Calculated properties

crystal & space group & case & theory & remark & result \\
\hline
clean monoclinic HfO$_2$(001) surface & - & surface Hf atom (bonded to 6 O; 0.9 Å below the adsorbate-free surface's top heavy atom) beside reacted iPrOH (split into C3H7O (on Hf) and H (on O)), areal coverage of 0.95 per square nanometer & r2SCAN ΔSCF on r2SCAN+rVV10 geometries & its lab check passed, but had no case like this; the surface is metastable, as it has a lower form; other products may be lower; less sure for a transition metal in a compound & core-level Hf 4f7/2 binding-energy shift (relative to the substrate's own line) 0.09 eV; initial-state part of the Hf 4f7/2 shift (relative to the substrate's own line) -0.09 eV; final-state (screening) part of the Hf 4f7/2 shift (relative to the substrate's own line) 0.18 eV \\
ligand redistribution GaF$_3$(g) + SiCl$_4$(g) → GaClF$_2$(g) + SiCl$_3$F(g) & - & - & CCSD(T)//ωB97X-D3(BJ) & not checked against measurements & reaction enthalpy at 298 K -88.8 kJ/mol \\
hydroxylated bixbyite Y2O3(111), with 3.1 bridging OH per nm² & - & surface Y atom (bonded to 5 O, and to Cl of the adsorbate; 1.5 Å below the adsorbate-free surface's top heavy atom; one of 3 alike) beside reacted SiMe3Cl (split into C3H9Si (on O) and Cl (on Y)), coverage 0.52 per nm² & r2SCAN ΔSCF on r2SCAN+rVV10 geometries & its lab check passed, but had no case like this; other products may be lower; less sure for a transition metal in a compound & core-level Y 3d5/2 binding-energy shift (relative to the substrate's own line) 0.49 eV; initial-state part of the Y 3d5/2 shift (relative to the substrate's own line) 0.52 eV; final-state (screening) part of the Y 3d5/2 shift (relative to the substrate's own line) -0.03 eV \\
a shorted capacitor of tetragonal (P4mm) PbZr0.5Ti0.5O3 (001) between Rh(001) electrodes & - & 16 cation planes thick, ending in (Zr,Ti)O2 below and PbO above, ordered alloy, fcc Rh strained to fit the film, single domain, polarized away from the top interface, planes counted from the interface that the polarization points away from & r2SCAN+rVV10 & not checked against measurements; the electrode is strained by up to 6.0%; an interface reacted & density of states at the Fermi level in cation plane 1 0.13 per eV per cation; density of states at the Fermi level in cation plane 2 0.028 per eV per cation; density of states at the Fermi level in cation plane 3 0.0037 per eV per cation; density of states at the Fermi level in cation plane 4 0.00072 per eV per cation; density of states at the Fermi level in cation plane 5 0.00012 per eV per cation; density of states at the Fermi level in cation plane 6 1.9e-05 per eV per cation \\
amorphous In-Ga oxide (In:Ga = 1:2) & - & O atom (neighbours Ga at 1.86 Å (which has 5 O), Ga at 1.90 Å (5 O), In at 2.09 Å (5 O)), defect-free, quenched sample 8, 1 eV broadening, energy scale calibrated to ZnO's measured peak & LAK with a full core hole on r2SCAN geometries & not checked against measurements; a learned potential made the glass & peak cross-section of the O K-edge absorption (1st of 5 peaks) 1.11 Mb; peak cross-section of the O K-edge absorption (2nd of 5 peaks) 0.80 Mb; peak cross-section of the O K-edge absorption (3rd of 5 peaks) 0.70 Mb; peak cross-section of the O K-edge absorption (4th of 5 peaks) 0.46 Mb; peak cross-section of the O K-edge absorption (5th of 5 peaks) 0.50 Mb \\
terbium-doped ZrO$_2$ in the polar Pca2_1 phase, Tb on 12.5% of cation sites with compensating V_O on 3.12% of O sites & - & relaxed lattice parameters and positions (zero stress), one Zr$_{28}$Tb$_4$O$_{62}$ SQS, no configurational averaging & r2SCAN & not checked against measurements; a more distorted form of the stress-free polar phase is lower & Hill bulk modulus 200 GPa; Hill shear modulus 88 GPa \\
Cu at the Σ9 (221)[1$\bar{1}$0] symmetric tilt grain boundary in bcc Mo & - & solute coverage 1.12 atoms/nm² & RPBE & the same calculation in r2SCAN missed its lab check & segregation energy from its most stable site in bulk Mo (negative if bound) (most stable site) -1.27 eV \\
amorphous In-Ga-Zn oxide (In:Ga:Zn = 1:3:6) & - & O atom (bonded to 3 Ga; 3.87 Å from the defect) at an O vacancy holding two H (charge +2; as one H on metal and a hydroxyl; the missing O was bonded to 1 Ga and 3 Zn; nearest metals Ga at 1.6 Å, Zn at 2.1 Å, Zn at 2.1 Å, Zn at 2.6 Å and In at 3.4 Å) & LAK on r2SCAN geometries & such values missed their lab check; a learned potential made the glass & quadrupole coupling C_Q of ¹⁷O 3.99 MHz \\
baddeleyite (ZrO$_2$) & - & Cl-on-O substitution next to a Sc-on-Zr substitution, energetically preferred configuration in each charge state & HSE06 & the supercell may bias an open shell's anisotropy; unreliable, as a carrier is only weakly bound; it may have changed its form; not checked against measurements & transition level above the valence band top at -2% biaxial strain in the (001) plane (0/-1) 5.257 eV \\
ZnO (wurtzite), Na content 25% and In content 25% of cation sites & - & no applied stress, one quasirandom Zn$_{24}$Na$_{12}$In$_{12}$O$_{48}$ supercell, single-domain homogeneous reversal by way of the h-BN-type structure & r2SCAN+rVV10 & the band's highest image may be no saddle & volume per cation site (at the transition state) 25.21 Å³; c/a ratio (at the transition state) 1.252; calculated band gap (at the transition state) 0.4 eV \\
HfSiO$_4$ & #141 & Y-on-Hf substitution next to a H interstitial defect, q = -1, S = 1/2, approximately C1 symmetry & HSE06 & this charge is never the stable one & net spin on all the H atoms 0.60 electrons; net spin on all the Hf atoms 0.02 electrons; net spin on all the O atoms 0.38 electrons; net spin on all the Si atoms 0.00 electrons; net spin on all the Y atoms 0.00 electrons \\
GaP & - & antisite P on the Ga sublattice, charge +1, spin 1/2, about C3v symmetry, nucleus: Ga with 4 P at 2.34 to 2.36 Å, 2.34 Å from the atom with the most spin, mean of 3 alike & PBEsol on HSE06 geometries & - & net spin on the atom (in its Voronoi cell) 0.014 electrons \\
A-type La$_2$O$_3$ & - & Bi-on-La substitution, charge +2, on the O site with 4 La at 2.37 to 2.45 Å, atom: Bi with 6 O at 2.12 to 2.21 Å, part of the defect & HSE06 ΔSCF on r2SCAN geometries & such values missed their lab check, which had only other elements; the frozen core may make Bi's shifts too large & core-level Bi 4f binding-energy shift (relative to Bi on La's site at charge 0) 0.45 eV \\
bare Pd(111) & - & ordered monolayer of the amine C4H11N (R-NH2 → RNH2*, R = butyl), 3.81 molecules per nm², 1 per cell & r2SCAN+rVV10 on rev-vdW-DF2 geometries & this kind of calculation missed its lab check; r2SCAN+rVV10's magnetism here may be an artefact; such changes were mostly too negative & change in work function on coating -2.74 eV \\
amorphous In-Zn-O with In:Zn = 1:3 & - & hydroxyl's O at interstitial H (charge +1) & LAK with a full core hole on r2SCAN geometries & such values missed their lab check; a learned potential made the glass; some sites include a lasting rearrangement of the glass & centroid of the O K-edge absorption (over 528 to 548 eV, with 1 eV broadening, calibrated to ZnO's measured peak, mean over the 6 sites where it's bonded to 2 In and 1 Zn) 539.40 eV; centroid of the O K-edge absorption (over 528 to 548 eV, with 1 eV broadening, calibrated to ZnO's measured peak, mean over the 4 sites where it's bonded to 1 In and 1 Zn) 539.49 eV; centroid of the O K-edge absorption (over 528 to 548 eV, with 1 eV broadening, calibrated to ZnO's measured peak, mean over the 8 sites where it's bonded to 1 In and 2 Zn) 539.29 eV; centroid of the O K-edge absorption (over 528 to 548 eV, with 1 eV broadening, calibrated to ZnO's measured peak, mean over the 12 sites where it's bonded to 3 Zn) 539.51 eV; shift of the onset of the O K-edge absorption (relative to the same atom without the defect, mean over 31 sites) 1.82 eV; shift of the onset of the O K-edge absorption (relative to the same atom without the defect, lowest of 31 sites) 1.26 eV \\
alpha-Al$_2$O$_3$ & - & Hg-on-Al substitution, charge 0, spin 1/2, about C1 symmetry, nucleus: O with 3 Al at 1.83 to 1.98 Å and 1 Hg at 2.05 Å, 4.13 Å from the atom with the most spin & r2SCAN on HSE06 geometries & - & quadrupole coupling eQVzz/h of ¹⁷O -5.14 MHz; net spin on the atom (in its Voronoi cell) 0.201 electrons \\
adsorbed SiH$_3$SiH$_2$SiH$_2$ on the Si-terminated (111) surface of C54-phase TiSi$_2$ at a CH$_3$CH(CH$_3$)O precoverage of 4.4 nm⁻² & - & in-plane cell area 1.36 nm² & optB88-vdW//rev-vdW-DF2 & the same calculation in rev-vdW-DF2 missed its lab check on clean surfaces; the surface itself rearranges; the layer rearranges into a higher form than its reference, and a lower one may exist; the layer has a lower arrangement that the search missed; the search may have missed a lower arrangement of the layer & formation energy (against SiH4(g) and H2(g)) 0.51 eV; change in adsorption energy from the clean surface (positive if weaker) 1.11 eV \\
cleavage of CH$_2$CNCH$_2$* into CH$_2$NCCH* and H* on Al/Cu-terminated η2-CuAl(001) (setting with b shortest and a longest) & - & - & RPBE//rev-vdW-DF2 & - & activation barrier from the adsorbed reactant 1.71 eV \\
SiH$_2$Cl$_2$* → SiHCl$_2$* + H* on I-precovered, Si-terminated TaSi$_2$(10$\bar{1}$2) (6.5 I/nm²) & - & in-plane cell area 1.53 nm² & optB88-vdW//rev-vdW-DF2 & the same calculation in rev-vdW-DF2 missed its lab check on clean surfaces' barriers; the barrier may be too high, as the path starts above the reactants' lowest state; the layer rearranges into a higher form than its reference, and a lower one may exist; the search may have missed a lower arrangement of the layer & energy of the transition state relative to the gas-phase reactant 2.42 eV \\
Si-H bond breaking by aqueous NH$_2$O⁻ etchant on silicon (SiH$_2$(SiH$_3$)-H cluster model) & - & associative attack at 1 molar etchant, with 3 more water molecules included explicitly & B3LYP-D4/C-PCM & this method missed its lab check & Gibbs energy rise at 25 °C (between the two points that set ωB97M-V's barrier) 77.4 kJ/mol \\
In$_{0.5}$Ga$_{0.5}$As(110) + 4.1 Cl/nm² (adsorbed on the bare surface) & - & removal of one surface atom as InCl3(g), surface area of 1.46 nm² per cell & HSE06//r2SCAN+rVV10 & not checked against measurements; a rebuilt layer, which a real surface needn't reach; an upper bound; the alloy is an ordered stand-in & removal energy (at the easiest site found, with any ligands taken from the surface) 2.52 eV \\
(101)-oriented alpha-cristobalite SiO$_2$ with 4.9 Q3 Si-OH surface sites per nm² & - & band of the O-H stretch of weakly hydrogen-bonded OH bonded to Si (one mode per cell) at the reacting site before the step Hf-O-H* + SiMe3(NMe2) → Hf-O-SiMe3* + HNMe2 (earlier: HfCl4 binds at O-H and loses Cl as HCl, then H2O replaces the grafted group's Cl with OH, releasing HCl (three times)), in-plane cell area of 1.6 nm² & PBEsol & - & mean length of the stretching bonds 0.985 Å \\
polar orthorhombic (Pca21) Hf0.5Zr0.5O2 with Er on 6.25% of the cation sites and compensating vacancies on 1.56% of the O sites & - & (001) film at +2% biaxial strain, one quasi-random Hf15Zr15Er2O63 cell & r2SCAN+rVV10 & - & mean polar displacement of the anions from their fluorite sites 0.252 Å \\
one In atom on free-standing pristine monolayer 1H-MoS$_2$, at 4% biaxial tension & - & - & rev-vdW-DF2 on r2SCAN+rVV10 geometries & not checked against measurements & barrier to pass through the sheet from where it lands 4.66 eV \\
vitreous Hf$_2$Si$_2$O$_5$N$_2$ & - & reaction Si-O + NH3 → Si-NH2 + H-O of one molecule with one Si-O bond, at a representative 1.59 Å Si–O bond, attacked Si coordinated by 4 O, leaving O by 1 Si and 1 Hf, Si–O–Hf angle 129° & transition-state theory on r2SCAN+rVV10 & not checked against measurements; a learned potential made the glass; other bonds change too; the search is unsure in glasses with a metal; the highest of 2 saddles; includes the molecule's move from another atom, where it may react more easily; a higher saddle may lie on the way; no tunnelling or back reaction & log10 of the rate constant in s⁻¹ (once the molecule is beside the bond, 400 °C) 1.9; log10 of the rate constant in s⁻¹ (once the molecule is beside the bond, 900 °C) 6.9 \\
hydrolysis of the Si–Cl bond in Si(SiH$_3$)$_3$–Cl (a cluster model of halogen-etched silicon) in aqueous solution & - & neat H₂O, associative path, 2 added explicit H₂O & PBE0-D3(BJ)/SMD//B3LYP-D4 & this method missed its lab check; the change with temperature is unreliable & log10 of the Eyring rate per bond in s⁻¹ (80 °C, in pure water) 6.7; log10 of the Eyring rate per bond in s⁻¹ (160 °C, in pure water) 6.2 \\
bare Pt(111) & - & ordered monolayer of the carboxylic acid C12H24O2 (R-COOH → RCOO* + ½ H2, R = undecyl), 3.75 molecules per nm², 1 per cell & rev-vdW-DF2 & - & number of gauche bonds in the tails 0 per cell; mean number of bonds to the surface 2 per molecule; mean bond length from the molecule's O to the surface's Pt 2.12 Å \\
4H-SiC & P63mc & Ga on Si's site next to Si on C's site, 4H polytype, charge 0, spin 1/2, on the hexagonal site of Si and the quasi-cubic site of C, about Cs symmetry, nucleus: Ga with 3 C at 1.95 to 1.96 Å and 1 Si at 2.29 Å, part of the defect, 2.29 Å from the atom with the most spin & HSE06 & the isotropic part lacks core polarization & principal ⁶⁹Ga hyperfine value (smallest in size) 90.1 MHz; principal ⁶⁹Ga hyperfine value (middle in size) -132 MHz; principal ⁶⁹Ga hyperfine value (largest in size) -134 MHz \\
OH-terminated anatase TiO$_2$(001) (4.7 terminal OH nm⁻²) & - & C atom (in C4H10AlO; bonded to H, O and 2 C) of the adsorbed product of the step O-H* + AlMe2(OiPr) → O-AlMe(OiPr)* + CH4, areal coverage of 0.78 per square nanometer & HSE06 ΔSCF on r2SCAN+rVV10 geometries & not checked against measurements; the real surface's full reconstruction is left out; the product may have lower forms & core-level C 1s binding-energy shift (relative to C bonded to H, O and 2 C in gaseous AlMe2(OiPr)) -0.21 eV \\
corundum-type Ga$_2$O$_3$ & - & Cu interstitial defect, q = +1, defect density 1×10²⁰ cm⁻³, without phonon-carrier scattering, orientational average & HSE06 (partly with r2SCAN force constants) + T-matrix and Boltzmann transport & the same calculation in r2SCAN missed its lab check on dopants that give free carriers; the defect's scattering is probably a little low; rough, as an atom is too loosely held to be harmonic & lattice thermal conductivity at 200 K 18.4 W/(m K); lattice thermal conductivity at 400 K 9.19 W/(m K); lattice thermal conductivity at 600 K 6.32 W/(m K) \\
gaseous ZrCl3(OEt) & - & name: trichloro(ethoxo)zirconium & G0W0@ωB97X-D3(BJ)//ωB97X-D3(BJ) & not checked against measurements & binding energy of occupied level 1 (counted from the highest, with levels of like energy grouped) 11.5 eV; binding energy of occupied level 2 (counted from the highest, with levels of like energy grouped) 11.6 eV; binding energy of occupied level 3 (counted from the highest, with levels of like energy grouped) 12.1 eV; binding energy of occupied level 4 (counted from the highest, with levels of like energy grouped) 12.2 eV; binding energy of occupied level 5 (counted from the highest, with levels of like energy grouped) 12.6 eV; binding energy of occupied level 6 (counted from the highest, with levels of like energy grouped) 13.1 eV \\
amorphous mixed oxide of indium, gallium and zinc in the atomic proportions 5:1:6 & - & O atom (bonded to 1 In and 3 Zn; to 1 In and 2 Zn without the defect; 2.78 Å from the defect) at interstitial H (charge -1; as H on metal; nearest metals Zn at 1.7 Å, Zn at 1.8 Å, Zn at 2.9 Å, Zn at 2.9 Å and In at 3.1 Å) & HSE06 on r2SCAN geometries & such values missed their lab check; a learned potential made the glass; usually not the lowest form at this charge & quadrupole coupling C_Q of ¹⁷O -3.51 MHz \\